First-principles data

triclinic C14H12O3 [P-1, #2] / r²SCAN+rVV10 / 2p-projected electron count per C site in the occupied bands 2.8 / band center ε_2p − E_VBM of occupied C states -4.71 eV / 1s-projected electron count per H site in the occupied bands 0.7 / band center ε_1s − E_VBM of occupied H states -5.52 eV / 2p-projected electron count per O site in the occupied bands 4.6 / band center ε_2p − E_VBM of occupied O states -4.34 eV
Ba3SnGe2O8 [P-3m1] / DFT (r2SCAN) / 4s-projected electron count per Ge site in the occupied bands 0.5 / band center ε_4s − E_VBM of occupied Ge states -7.90 eV / 4p-projected electron count per Ge site in the occupied bands 1.0 / band center ε_4p − E_VBM of occupied Ge states -4.87 eV / 2p-projected electron count per O site in the occupied bands 5.1 / band center ε_2p − E_VBM of occupied O states -3.34 eV
rhombohedral RbRh(SeO4)2 [R-3, #148] / DFT (r2SCAN) / 2p-projected electron count per O site in the occupied bands 4.8 / band center ε_2p − E_VBM of occupied O states -3.73 eV
triclinic Ni2Cu13 [P-1, #2] / DFT (r2SCAN) / 3d-projected electron count per Ni site in the occupied bands 9.0 / band center ε_3d − EF of occupied Ni states -1.46 eV / 3d-projected electron count per Cu site in the occupied bands 9.8 / band center ε_3d − EF of occupied Cu states -3.04 eV
trigonal RbK3(SO4)2 [P-3m1, #164] / DFT (r2SCAN) / 2p-projected electron count per O site in the occupied bands 5.0 / band center ε_2p − E_VBM of occupied O states -2.41 eV
monoclinic CoSeO3·H2O [P21/c, #14] / r²SCAN+U+rVV10 / 3d-projected electron count per Co site in the occupied bands 7.2 / band center ε_3d − E_VBM of occupied Co states -2.39 eV / 1s-projected electron count per H site in the occupied bands 0.4 / band center ε_1s − E_VBM of occupied H states -7.80 eV / 4p-projected electron count per Se site in the occupied bands 2.1 / band center ε_4p − E_VBM of occupied Se states -5.26 eV
monoclinic SrSn3S4 [Pm, #6] / r²SCAN+rVV10 / 5s-projected electron count per Sn site in the occupied bands 1.8 / band center ε_5s − E_VBM of occupied Sn states -6.05 eV / 5p-projected electron count per Sn site in the occupied bands 1.8 / 3p-projected electron count per S site in the occupied bands 4.8 / band center ε_3p − E_VBM of occupied S states -3.25 eV
KAlH4 [Pnma] / DFT (r2SCAN) / 3p-projected electron count per K site in the occupied bands 6.0 / band center ε_3p − E_VBM of occupied K states -11.66 eV / 3p-projected electron count per Al site in the occupied bands 1.9 / band center ε_3p − E_VBM of occupied Al states -0.76 eV / 1s-projected electron count per H site in the occupied bands 1.3 / band center ε_1s − E_VBM of occupied H states -1.19 eV
tetragonal TiNbSb [I4/mmm, #139] / DFT (r2SCAN) / 5p-projected electron count per Sb site in the occupied bands 3.7 / band center ε_5p − EF of occupied Sb states -3.85 eV
tetragonal Li2Ag2Au2InAl [P-4m2, #115] / DFT (r2SCAN) / 5p-projected electron count per In site in the occupied bands 2.7 / band center ε_5p − EF of occupied In states -2.99 eV / 3p-projected electron count per Al site in the occupied bands 2.7 / band center ε_3p − EF of occupied Al states -3.51 eV
triclinic C13H15CuN3O6S [P-1, #2] / r²SCAN+rVV10 / 2p-projected electron count per N site in the occupied bands 3.6 / band center ε_2p − E_VBM of occupied N states -5.43 eV / 1s-projected electron count per H site in the occupied bands 0.6 / band center ε_1s − E_VBM of occupied H states -6.36 eV / 3d-projected electron count per Cu site in the occupied bands 9.3 / band center ε_3d − E_VBM of occupied Cu states -2.13 eV
rhombohedral Na4Np3VS8 [R-3m, #166] / DFT (r2SCAN) / 6d-projected electron count per Np site in the occupied bands 2.1 / 5f-projected electron count per Np site in the occupied bands 4.1 / band center ε_5f − EF of occupied Np states -0.93 eV / 3d-projected electron count per V site in the occupied bands 3.7 / band center ε_3d − EF of occupied V states -0.99 eV / 3p-projected electron count per S site in the occupied bands 4.8
trigonal YAl3Cl12 [P3112, #151] / r²SCAN+rVV10 / 4d-projected electron count per Y site in the occupied bands 1.6 / 3p-projected electron count per Al site in the occupied bands 1.4 / 3p-projected electron count per Cl site in the occupied bands 5.4 / band center ε_3p − E_VBM of occupied Cl states -1.83 eV
Ti5Ru6Ga [Immm] / DFT (r2SCAN) / 3d-projected electron count per Ti site in the occupied bands 2.7 / band center ε_3d − EF of occupied Ti states -2.42 eV / 4d-projected electron count per Ru site in the occupied bands 7.4 / band center ε_4d − EF of occupied Ru states -2.56 eV / 4s-projected electron count per Ga site in the occupied bands 1.1 / band center ε_4s − EF of occupied Ga states -7.26 eV
monoclinic Ca2B5 [C2/c, #15] / DFT (r2SCAN) / 2p-projected electron count per B site in the occupied bands 2.7 / band center ε_2p − EF of occupied B states -4.42 eV
ThCr2Si2-type CeIr2Si2 / DFT (r2SCAN) / 3p-projected electron count per Si site in the occupied bands 2.7 / band center ε_3p − EF of occupied Si states -4.46 eV
rhombohedral Zr2AsSe2 [R-3m, #166] / r²SCAN+rVV10 / 4d-projected electron count per Zr site in the occupied bands 2.9 / 4s-projected electron count per As site in the occupied bands 1.5 / band center ε_4s − EF of occupied As states -11.99 eV / 4p-projected electron count per As site in the occupied bands 3.8 / band center ε_4p − EF of occupied As states -4.06 eV / 4p-projected electron count per Se site in the occupied bands 4.5
monoclinic KBaSiO3(OH) [P21, #4] / DFT (r2SCAN) / 3p-projected electron count per Si site in the occupied bands 0.9 / band center ε_3p − E_VBM of occupied Si states -3.30 eV / 2p-projected electron count per O site in the occupied bands 5.2 / band center ε_2p − E_VBM of occupied O states -2.00 eV
monoclinic Sr3Zn2Ge4 [C2/m, #12] / DFT (r2SCAN) / 3d-projected electron count per Zn site in the occupied bands 10 / band center ε_3d − EF of occupied Zn states -7.88 eV / 4s-projected electron count per Ge site in the occupied bands 1.6 / band center ε_4s − EF of occupied Ge states -8.86 eV / 4p-projected electron count per Ge site in the occupied bands 3.7 / band center ε_4p − EF of occupied Ge states -2.68 eV
RbLuAs2S7 [C2] / r²SCAN+rVV10 / 4p-projected electron count per Rb site in the occupied bands 6.0 / band center ε_4p − E_VBM of occupied Rb states -9.95 eV / 5d-projected electron count per Lu site in the occupied bands 1.8 / 4f-projected electron count per Lu site in the occupied bands 14 / band center ε_4f − E_VBM of occupied Lu states -3.50 eV / 4s-projected electron count per As site in the occupied bands 1.4
cubic ScCoPtGa [F-43m, #216] / DFT (r2SCAN) / 3d-projected electron count per Sc site in the occupied bands 2.0 / band center ε_3d − EF of occupied Sc states -2.70 eV / 3d-projected electron count per Co site in the occupied bands 7.8 / band center ε_3d − EF of occupied Co states -2.04 eV / 5d-projected electron count per Pt site in the occupied bands 8.9 / band center ε_5d − EF of occupied Pt states -4.01 eV
triclinic CuVP2S6 [P1, #1] / r²SCAN+rVV10 / 3d-projected electron count per Cu site in the occupied bands 9.7 / band center ε_3d − E_VBM of occupied Cu states -1.72 eV / 3d-projected electron count per V site in the occupied bands 3.6 / band center ε_3d − E_VBM of occupied V states -1.71 eV / 3p-projected electron count per P site in the occupied bands 2.9 / 3p-projected electron count per S site in the occupied bands 4.6
hexagonal PuPdIn [P63/mmc, #194] / DFT (r2SCAN) / 5s-projected electron count per In site in the occupied bands 1.0 / band center ε_5s − EF of occupied In states -5.82 eV / 5p-projected electron count per In site in the occupied bands 1.7 / band center ε_5p − EF of occupied In states -2.44 eV
triclinic C28H28CoN2O12 [P-1, #2] / r²SCAN+rVV10 / 2p-projected electron count per C site in the occupied bands 2.6 / band center ε_2p − E_VBM of occupied C states -6.21 eV / 2p-projected electron count per O site in the occupied bands 4.8 / band center ε_2p − E_VBM of occupied O states -4.63 eV
C20H22N4O6 [P-1] / r²SCAN+rVV10 / 2p-projected electron count per C site in the occupied bands 2.8 / band center ε_2p − E_VBM of occupied C states -4.94 eV / 1s-projected electron count per H site in the occupied bands 0.6 / band center ε_1s − E_VBM of occupied H states -5.56 eV / 2p-projected electron count per O site in the occupied bands 4.4 / band center ε_2p − E_VBM of occupied O states -3.78 eV
hexagonal Sr2Ag3In6 [P-62m, #189] / DFT (r2SCAN) / 4d-projected electron count per Ag site in the occupied bands 9.8 / band center ε_4d − EF of occupied Ag states -5.20 eV / 5s-projected electron count per In site in the occupied bands 1.3 / band center ε_5s − EF of occupied In states -5.39 eV / 5p-projected electron count per In site in the occupied bands 2.3 / band center ε_5p − EF of occupied In states -2.61 eV
triclinic C16H8F4I2N2O2 [P-1, #2] / r²SCAN+rVV10 / 2p-projected electron count per C site in the occupied bands 2.5 / band center ε_2p − E_VBM of occupied C states -5.72 eV / 1s-projected electron count per H site in the occupied bands 0.6 / band center ε_1s − E_VBM of occupied H states -6.58 eV / 2p-projected electron count per O site in the occupied bands 4.5 / band center ε_2p − E_VBM of occupied O states -3.03 eV
tetragonal Ba2Sr2Pd [P4/mmm, #123] / DFT (r2SCAN) / 5p-projected electron count per Ba site in the occupied bands 6.0 / band center ε_5p − EF of occupied Ba states -14.28 eV / 4d-projected electron count per Pd site in the occupied bands 9.7 / band center ε_4d − EF of occupied Pd states -2.84 eV
Y3PtGe3 [C2/m] / DFT (r2SCAN) / 4d-projected electron count per Y site in the occupied bands 2.1 / band center ε_4d − EF of occupied Y states -2.31 eV / 5d-projected electron count per Pt site in the occupied bands 8.9 / band center ε_5d − EF of occupied Pt states -3.82 eV / 4s-projected electron count per Ge site in the occupied bands 1.4 / band center ε_4s − EF of occupied Ge states -8.92 eV
triclinic C7H6Cl2O3S [P-1, #2] / r²SCAN+rVV10 / 3p-projected electron count per S site in the occupied bands 4.0 / band center ε_3p − E_VBM of occupied S states -2.20 eV / 3p-projected electron count per Cl site in the occupied bands 5.1 / band center ε_3p − E_VBM of occupied Cl states -3.40 eV
C8H4F4O [P21/c] / r²SCAN+rVV10 / 2p-projected electron count per C site in the occupied bands 2.5 / band center ε_2p − E_VBM of occupied C states -4.68 eV / 1s-projected electron count per H site in the occupied bands 0.7 / band center ε_1s − E_VBM of occupied H states -5.25 eV / 2p-projected electron count per O site in the occupied bands 4.5 / band center ε_2p − E_VBM of occupied O states -3.10 eV
tetragonal KPdPS4 [I4/mcm, #140] / r²SCAN+rVV10 / 3p-projected electron count per K site in the occupied bands 6.0 / band center ε_3p − E_VBM of occupied K states -12.96 eV / 4d-projected electron count per Pd site in the occupied bands 8.9 / band center ε_4d − E_VBM of occupied Pd states -2.07 eV / 3p-projected electron count per P site in the occupied bands 2.8 / 3p-projected electron count per S site in the occupied bands 4.6